Relaxed structures from a DFT study of atomic I adsorbed on Si-terminated Mo3Si(110) precovered with 3.7 N(CH3)2 per nm²

They can include metastable forms and reference structures, such as a clean host or a free molecule. Learned potentials proposed many of the starting structures, and made any amorphous part.

A slab (C10H30IMo48N5Si24), relaxed in rev-vdW-DF2 with the first 32 atoms held:
118
Lattice="11.9807 0 0 -3.9936 11.2955 0 0 0 22.5" pbc="T T F"
Si 5.99 0 6
Si 9.984 1.412 6
Si 1.997 2.824 6
Si 5.99 4.236 6
Si -1.997 5.648 6
Si 1.997 7.06 6
Si 5.99 8.472 6
Si -1.997 9.884 6
Mo 0.499 0.706 6.865
Mo 3.494 0.706 6.865
Mo -0.499 3.53 6.865
Mo 8.486 3.53 6.865
Mo 4.493 6.354 6.865
Mo 7.488 6.354 6.865
Mo 0.499 9.178 6.865
Mo 3.494 9.178 6.865
Mo 7.987 0.706 7.729
Mo 5.99 2.118 7.729
Mo 3.994 3.53 7.729
Mo 1.997 4.942 7.729
Mo 0 6.354 7.729
Mo -1.997 7.766 7.729
Mo 7.987 9.178 7.729
Mo 5.99 10.589 7.729
Mo 1.498 2.118 8.594
Mo 10.483 2.118 8.594
Mo 6.489 4.942 8.594
Mo 9.485 4.942 8.594
Mo 2.496 7.766 8.594
Mo 5.491 7.766 8.594
Mo -1.498 10.589 8.594
Mo 1.498 10.589 8.594
Si 3.986 1.409 9.426
Si 7.979 2.84 9.436
Si -0.001 4.229 9.425
Si 0.018 8.469 9.436
Si 7.983 11.288 9.43
Si 4.001 5.657 9.463
Si 7.979 7.053 9.45
Si 3.993 9.875 9.451
Mo 9.425 0.657 10.332
Mo 6.549 0.794 10.282
Mo 2.57 3.632 10.306
Mo -1.433 6.435 10.281
Mo -2.522 9.103 10.328
Mo 6.527 9.228 10.338
Mo 5.423 3.477 10.353
Mo 1.472 6.271 10.351
Mo 1.981 0.679 11.122
Mo -0.018 2.099 11.113
Mo 9.961 3.504 11.145
Mo 7.975 4.946 11.124
Mo 2.006 9.171 11.12
Mo -0.013 10.563 11.146
Mo 5.971 6.35 11.2
Mo 3.997 7.749 11.199
Mo 4.379 1.972 11.988
Mo 0.395 4.789 11.987
Mo 8.457 7.732 12.048
Mo 7.536 10.659 12.007
Mo 7.567 2.225 12.103
Mo -0.428 7.878 12.097
Mo 4.476 10.557 12.057
Mo 3.567 5.046 12.303
Si 6.061 0.076 12.626
Si 2.025 2.878 12.631
Si -1.953 5.746 12.625
Si 5.969 4.187 12.778
Si 1.959 7.027 12.772
Si 9.96 1.385 12.873
Si 6.044 8.543 12.883
Si -2.019 9.858 12.866
N 6.829 3.263 14.135
N 0.814 7.547 14.13
H -0.855 3.583 14.339
H 8.491 4.573 14.29
H 1.579 9.519 14.267
H 2.894 0.852 14.393
N 10.451 1.608 14.556
H 5.106 2.091 14.591
H 0.305 5.535 14.605
N 5.84 8.275 14.602
N -2.023 10.271 14.586
H 7.5 6.992 14.723
H 4.142 9.511 14.735
C 7.887 3.915 14.927
C 1.101 8.767 14.905
C 6.037 2.438 15.067
C -0.794 2.75 15.054
C 0.298 6.533 15.07
H -2.835 8.402 15.083
H 5.851 10.967 15.092
C 2.533 0.171 15.176
H 0.28 2.519 15.214
I 3.548 5.029 15.16
C 6.631 7.303 15.329
C 4.663 8.727 15.314
H 0.161 9.186 15.292
H 6.622 1.55 15.363
H 8.543 3.141 15.355
H -0.74 6.775 15.351
H 3.948 7.9 15.485
C 10.261 0.573 15.555
H 6.043 6.396 15.562
C -2.55 9.344 15.57
H 7.444 4.508 15.746
H 1.783 0.714 15.782
H 1.769 8.534 15.753
H -0.608 11.226 15.845
H 11.223 0.297 16.029
H 5.768 3.025 15.96
H 10.77 3.093 16.022
H 0.93 6.494 15.971
H -3.442 9.752 16.08
H 7.003 7.728 16.281
H -1.794 9.117 16.349
H 4.938 9.152 16.3
H 9.578 0.911 16.361

A slab (C10H30IMo48N5Si24), relaxed in rev-vdW-DF2 with the first 32 atoms held:
118
Lattice="11.9807 0 0 -3.9936 11.2955 0 0 0 22.5" pbc="T T F"
Si 5.99 0 6
Si 9.984 1.412 6
Si 1.997 2.824 6
Si 5.99 4.236 6
Si -1.997 5.648 6
Si 1.997 7.06 6
Si 5.99 8.472 6
Si -1.997 9.884 6
Mo 0.499 0.706 6.865
Mo 3.494 0.706 6.865
Mo -0.499 3.53 6.865
Mo 8.486 3.53 6.865
Mo 4.493 6.354 6.865
Mo 7.488 6.354 6.865
Mo 0.499 9.178 6.865
Mo 3.494 9.178 6.865
Mo 7.987 0.706 7.729
Mo 5.99 2.118 7.729
Mo 3.994 3.53 7.729
Mo 1.997 4.942 7.729
Mo 0 6.354 7.729
Mo -1.997 7.766 7.729
Mo 7.987 9.178 7.729
Mo 5.99 10.589 7.729
Mo 1.498 2.118 8.594
Mo 10.483 2.118 8.594
Mo 6.489 4.942 8.594
Mo 9.485 4.942 8.594
Mo 2.496 7.766 8.594
Mo 5.491 7.766 8.594
Mo -1.498 10.589 8.594
Mo 1.498 10.589 8.594
Si 3.978 1.417 9.425
Si -0.007 4.229 9.435
Si 4.007 5.647 9.441
Si 0.002 8.465 9.418
Si 3.987 9.878 9.421
Si 7.985 2.84 9.452
Si 7.981 7.047 9.459
Si 7.975 11.29 9.455
Mo 9.436 0.643 10.331
Mo 6.549 0.8 10.286
Mo 2.547 3.644 10.313
Mo 1.477 6.246 10.303
Mo -1.433 6.416 10.331
Mo -2.562 9.125 10.323
Mo 6.52 9.229 10.338
Mo 5.427 3.473 10.352
Mo -0.006 2.131 11.117
Mo 3.993 7.734 11.146
Mo 1.99 9.176 11.111
Mo -0.022 10.583 11.11
Mo 1.97 0.683 11.151
Mo 9.965 3.527 11.155
Mo 7.976 4.941 11.17
Mo 5.972 6.341 11.19
Mo 4.376 1.975 11.986
Mo -0.425 7.913 11.989
Mo 4.4 10.472 11.985
Mo 7.568 2.2 12.146
Mo 0.404 4.85 12.115
Mo 8.448 7.747 12.067
Mo 7.529 10.639 12.115
Mo 3.571 5.055 12.3
Si 6.043 0.05 12.627
Si 2.03 2.904 12.636
Si 1.932 7.018 12.639
Si 9.962 1.39 12.743
Si -1.981 5.731 12.741
Si 5.951 4.167 12.781
Si 5.976 8.492 12.86
Si -2.048 9.855 12.862
N 10.83 0.524 14.131
N -0.779 5.297 14.11
H 0.648 1.649 14.243
N 6.779 3.22 14.15
H 3.685 0.306 14.331
H 10.716 3.258 14.324
H 8.447 4.499 14.34
H -0.401 7.362 14.501
N 5.618 8.105 14.536
H 3.72 9.02 14.523
H 5.016 2.099 14.567
N -1.571 9.948 14.569
H 5.015 10.854 14.612
H 7.382 6.988 14.759
C 0.003 1.037 14.884
C -0.881 4.085 14.932
C 7.819 3.856 14.969
C -0.383 6.388 15.017
C 5.954 2.402 15.059
H -2.776 8.318 15.117
C -0.679 10.943 15.127
C 5.937 11.19 15.105
I 3.379 4.879 15.169
C 4.385 8.467 15.207
H 0.59 0.188 15.258
H 6.505 1.489 15.343
H 0.122 3.832 15.31
H 8.447 3.075 15.427
H 0.639 6.212 15.392
C 6.507 7.306 15.351
H 3.844 7.568 15.547
C -2.212 9.138 15.585
H 6.426 10.32 15.567
H 0.196 10.471 15.618
H 5.99 6.397 15.714
H -0.329 1.636 15.75
H 10.43 4.247 15.797
H 7.367 4.465 15.773
H 2.801 0.274 15.884
H 9.655 0.622 15.894
H -1.083 6.431 15.87
H 5.69 2.98 15.959
H 4.577 9.103 16.096
H 6.872 7.868 16.236
H -2.917 9.729 16.206
H -1.462 8.705 16.272

A slab (C10H30IMo48N5Si24), relaxed in rev-vdW-DF2 with the first 32 atoms held:
118
Lattice="11.9807 0 0 -3.9936 11.2955 0 0 0 22.5" pbc="T T F"
Si 5.99 0 6
Si 9.984 1.412 6
Si 1.997 2.824 6
Si 5.99 4.236 6
Si -1.997 5.648 6
Si 1.997 7.06 6
Si 5.99 8.472 6
Si -1.997 9.884 6
Mo 0.499 0.706 6.865
Mo 3.494 0.706 6.865
Mo -0.499 3.53 6.865
Mo 8.486 3.53 6.865
Mo 4.493 6.354 6.865
Mo 7.488 6.354 6.865
Mo 0.499 9.178 6.865
Mo 3.494 9.178 6.865
Mo 7.987 0.706 7.729
Mo 5.99 2.118 7.729
Mo 3.994 3.53 7.729
Mo 1.997 4.942 7.729
Mo 0 6.354 7.729
Mo -1.997 7.766 7.729
Mo 7.987 9.178 7.729
Mo 5.99 10.589 7.729
Mo 1.498 2.118 8.594
Mo 10.483 2.118 8.594
Mo 6.489 4.942 8.594
Mo 9.485 4.942 8.594
Mo 2.496 7.766 8.594
Mo 5.491 7.766 8.594
Mo -1.498 10.589 8.594
Mo 1.498 10.589 8.594
Si 0.002 0.02 9.434
Si 3.985 1.391 9.441
Si 7.988 2.809 9.445
Si 0 4.235 9.439
Si 3.987 5.647 9.425
Si 7.975 7.061 9.432
Si 0.002 8.487 9.448
Si 4.007 9.883 9.45
Mo 5.425 3.429 10.286
Mo 2.548 3.577 10.324
Mo 1.456 6.291 10.325
Mo -1.465 6.437 10.325
Mo -2.577 9.118 10.296
Mo 6.564 9.27 10.333
Mo 9.449 0.633 10.352
Mo 6.531 0.75 10.351
Mo 1.982 0.689 11.137
Mo 9.989 3.545 11.139
Mo 7.985 4.917 11.112
Mo 5.987 6.311 11.109
Mo 3.989 7.786 11.138
Mo 0.005 2.114 11.166
Mo 2.015 9.202 11.169
Mo 0.015 10.597 11.166
Mo 0.436 4.881 12.034
Mo 3.549 5.036 11.999
Mo -0.414 7.832 12.02
Mo 4.398 1.984 12.106
Mo 7.51 2.143 12.068
Mo 8.426 7.618 12.108
Mo 4.454 10.547 12.107
Mo 7.536 10.703 12.196
Si 5.917 4.116 12.631
Si 6.051 8.388 12.597
Si -2.056 9.775 12.647
Si 9.982 1.53 12.827
Si 2.019 2.895 12.766
Si -1.979 5.682 12.775
Si 2.009 7.036 12.797
Si 5.997 0.03 12.912
N 3.142 2.321 14.138
N 9.094 6.616 14.144
H 2.405 0.337 14.28
H 7.344 5.423 14.251
H 4.442 7.439 14.376
H 0.8 9.211 14.434
N 10.224 2.027 14.507
N 2.487 6.7 14.483
H 8.41 3.096 14.568
H 3.711 4.317 14.6
H -1.118 7.699 14.61
N 1.883 10.992 14.649
H 0.158 1.193 14.685
I 6.056 10.095 14.719
C 2.861 1.105 14.917
H 0.692 5.678 14.9
C 7.955 6.064 14.898
H 6.98 1.412 15.136
H 0.076 2.935 15.077
C 9.357 2.997 15.126
C 3.622 3.337 15.09
H 9.835 4.002 15.142
C 3.701 7.156 15.132
C -2.041 7.349 15.1
C -0.468 1.963 15.154
C 1.232 9.84 15.227
H 3.805 0.713 15.316
H 7.326 6.892 15.266
C 1.52 6.174 15.432
H 4.615 3.053 15.477
H -2.579 8.233 15.483
C 6.546 0.527 15.626
H 2.182 1.33 15.759
H 8.304 5.476 15.767
H 4.13 6.347 15.755
H 3.53 8.026 15.797
H 1.944 9.23 15.813
H 2.919 3.421 15.939
H -1.766 6.695 15.948
H 0.413 10.131 15.918
H 1.996 5.439 16.105
H 1.092 6.977 16.066
H 3.374 11.277 16.135
H -0.577 1.718 16.229
H 9.12 2.718 16.172
H 5.842 0.875 16.41

A slab (C10H30IMo48N5Si24), relaxed in rev-vdW-DF2 with the first 32 atoms held:
118
Lattice="11.9807 0 0 -3.9936 11.2955 0 0 0 22.5" pbc="T T F"
Si 5.99 0 6
Si 9.984 1.412 6
Si 1.997 2.824 6
Si 5.99 4.236 6
Si -1.997 5.648 6
Si 1.997 7.06 6
Si 5.99 8.472 6
Si -1.997 9.884 6
Mo 0.499 0.706 6.865
Mo 3.494 0.706 6.865
Mo -0.499 3.53 6.865
Mo 8.486 3.53 6.865
Mo 4.493 6.354 6.865
Mo 7.488 6.354 6.865
Mo 0.499 9.178 6.865
Mo 3.494 9.178 6.865
Mo 7.987 0.706 7.729
Mo 5.99 2.118 7.729
Mo 3.994 3.53 7.729
Mo 1.997 4.942 7.729
Mo 0 6.354 7.729
Mo -1.997 7.766 7.729
Mo 7.987 9.178 7.729
Mo 5.99 10.589 7.729
Mo 1.498 2.118 8.594
Mo 10.483 2.118 8.594
Mo 6.489 4.942 8.594
Mo 9.485 4.942 8.594
Mo 2.496 7.766 8.594
Mo 5.491 7.766 8.594
Mo -1.498 10.589 8.594
Mo 1.498 10.589 8.594
Si 3.982 1.399 9.443
Si 7.984 2.827 9.423
Si 0.011 4.237 9.416
Si 3.994 5.666 9.448
Si 7.972 7.053 9.434
Si 3.984 9.87 9.439
Si -0.005 8.456 9.459
Si 7.991 11.277 9.456
Mo 9.449 0.625 10.311
Mo 6.525 0.791 10.326
Mo 5.404 3.474 10.299
Mo 2.603 3.608 10.306
Mo 1.47 6.281 10.345
Mo -1.451 6.415 10.33
Mo -2.551 9.095 10.314
Mo 6.529 9.237 10.354
Mo 0.02 2.123 11.094
Mo 9.985 3.525 11.111
Mo 7.993 4.945 11.118
Mo 1.987 9.171 11.145
Mo -0.015 10.554 11.138
Mo 1.999 0.689 11.159
Mo 5.976 6.348 11.157
Mo 3.999 7.761 11.187
Mo 7.605 2.224 12.005
Mo 0.419 4.807 11.985
Mo 4.401 10.538 11.997
Mo 4.443 2.004 12.108
Mo 8.423 7.67 12.073
Mo -0.462 7.807 12.148
Mo 7.544 10.675 12.135
Mo 3.598 5.072 12.258
Si 2.068 2.91 12.637
Si 5.989 0.03 12.728
Si 10.011 1.419 12.715
Si 5.984 4.146 12.651
Si -2.074 9.766 12.709
Si 9.982 5.644 12.815
Si 1.985 7.023 12.761
Si 6.004 8.473 12.857
N 5.204 0.98 14.135
N 10.835 0.603 14.154
H 0.736 1.584 14.213
N 0.865 7.477 14.154
H 3.633 8.9 14.349
H 1.305 9.534 14.302
H -0.641 11.251 14.296
H 7.071 1.921 14.55
H -0.724 3.748 14.521
N 9.633 5.082 14.452
H 7.78 6.057 14.489
H 0.572 5.422 14.572
N 5.657 8.409 14.584
H 4.974 11.034 14.655
C 4.039 0.538 14.923
C 0.029 1.093 14.891
C 0.987 8.706 14.945
C 9.873 0.112 15.15
C 6.149 1.617 15.072
H 9.7 3.068 15.061
C 10.332 3.984 15.067
H 7.74 4.396 15.11
I 3.976 4.918 15.115
C 8.352 5.324 15.072
C 0.513 6.395 15.086
C 4.333 8.592 15.14
H 7.658 8.128 15.178
H 3.509 1.428 15.302
H 0.539 0.236 15.363
H 0.004 8.948 15.379
H 5.692 2.512 15.523
H -0.513 6.535 15.458
H 3.955 7.66 15.598
C 6.641 8.086 15.597
H -0.263 1.801 15.687
H 6.328 10.604 15.746
H 9.582 0.936 15.83
H 1.714 8.579 15.768
H 0.363 11.223 15.788
H 6.424 0.901 15.871
H 1.227 6.371 15.927
H 4.335 9.376 15.925
H 6.466 7.08 16.019
H -1.39 4.205 16.122
H 8.466 5.697 16.108
H 6.59 8.803 16.441

A slab (C10H30Mo48N5Si24), relaxed in rev-vdW-DF2 with the first 32 atoms held:
117
Lattice="11.9807 0 0 -3.9936 11.2955 0 0 0 22.5" pbc="T T F"
Si 5.99 0 6
Si 9.984 1.412 6
Si 1.997 2.824 6
Si 5.99 4.236 6
Si -1.997 5.648 6
Si 1.997 7.06 6
Si 5.99 8.472 6
Si -1.997 9.884 6
Mo 0.499 0.706 6.865
Mo 3.494 0.706 6.865
Mo -0.499 3.53 6.865
Mo 8.486 3.53 6.865
Mo 4.493 6.354 6.865
Mo 7.488 6.354 6.865
Mo 0.499 9.178 6.865
Mo 3.494 9.178 6.865
Mo 7.987 0.706 7.729
Mo 5.99 2.118 7.729
Mo 3.994 3.53 7.729
Mo 1.997 4.942 7.729
Mo 0 6.354 7.729
Mo -1.997 7.766 7.729
Mo 7.987 9.178 7.729
Mo 5.99 10.589 7.729
Mo 1.498 2.118 8.594
Mo 10.483 2.118 8.594
Mo 6.489 4.942 8.594
Mo 9.485 4.942 8.594
Mo 2.496 7.766 8.594
Mo 5.491 7.766 8.594
Mo -1.498 10.589 8.594
Mo 1.498 10.589 8.594
Si 3.989 1.405 9.437
Si 7.987 2.835 9.437
Si -0.005 4.229 9.435
Si 4.007 5.666 9.449
Si 7.984 7.056 9.449
Si 0.012 8.475 9.438
Si 3.991 9.879 9.45
Si 7.985 11.291 9.436
Mo 9.426 0.657 10.335
Mo 6.546 0.791 10.291
Mo 5.446 3.458 10.344
Mo 2.56 3.62 10.298
Mo 1.446 6.287 10.343
Mo -1.434 6.434 10.29
Mo -2.521 9.105 10.335
Mo 6.529 9.232 10.332
Mo 1.984 0.683 11.135
Mo -0.016 2.099 11.134
Mo 7.983 4.946 11.124
Mo 2.003 9.176 11.124
Mo 9.967 3.506 11.159
Mo 5.98 6.356 11.178
Mo 4 7.757 11.177
Mo -0.015 10.568 11.162
Mo 4.404 2.007 12.015
Mo 0.422 4.82 12.013
Mo 7.527 10.642 12.018
Mo 7.554 2.226 12.114
Mo 3.52 4.979 12.134
Mo 8.454 7.729 12.053
Mo -0.421 7.864 12.114
Mo 4.472 10.548 12.057
Si 6.065 0.077 12.641
Si -1.95 5.743 12.639
Si 2.028 2.874 12.653
Si 5.962 4.214 12.765
Si 1.987 7.028 12.762
Si 9.952 1.378 12.868
Si 6.043 8.541 12.876
Si -2.019 9.847 12.868
N 6.808 3.3 14.149
N 0.84 7.517 14.146
H 8.516 4.546 14.294
H 1.424 9.549 14.286
H 2.97 0.769 14.42
H -0.682 3.397 14.4
N 10.343 1.542 14.584
H 5.057 2.164 14.575
H 0.389 5.481 14.575
N 5.761 8.147 14.581
N -2.084 10.263 14.589
H 7.392 6.824 14.697
H 3.991 9.279 14.704
C 7.893 3.909 14.935
C 1.049 8.744 14.93
H 8.818 8.52 15.037
C -0.797 2.583 15.131
C 5.943 2.568 15.089
H 5.815 6.082 15.074
C 0.449 6.454 15.086
H 3.783 7.545 15.064
H 5.32 11.077 15.077
C 2.562 0.106 15.197
C 6.42 7.012 15.183
C 4.475 8.412 15.182
H 0.217 2.213 15.389
H 8.526 3.113 15.354
H 0.091 9.062 15.365
H 6.495 1.721 15.53
H -0.542 6.673 15.519
C 9.926 0.555 15.56
C -2.697 9.371 15.554
H 1.853 0.69 15.814
H 7.485 4.516 15.763
H 1.769 8.569 15.75
H 5.599 3.241 15.897
H 1.194 6.37 15.901
H -0.595 11.094 15.859
H 10.792 0.052 16.032
H 10.738 3.006 16.053
H -3.483 9.888 16.137
H 6.592 7.183 16.263
H 4.581 8.619 16.265
H -1.953 8.974 16.276
H 9.328 1.023 16.37
